First-principles data

| Crystal | Method | Shortest distance to an Ni atom at the most stable adsorption site [Å] | Height above the topmost atom of the clean surface at the most stable adsorption site [Å] | net Bader charge at the lowest-energy adsorption site [e] | Absolute Hirshfeld spin moment of the adatom at its most stable site [μ_B] | Energy in the hcp hollow less that in the fcc hollow [eV] |
|---|---|---|---|---|---|---|
| Al/Ni(111) (single adatom, 1.5% biaxial tensile strain) | RPBE | 2.36 | 1.80 | 0.96 | 0.07 | -0.031 |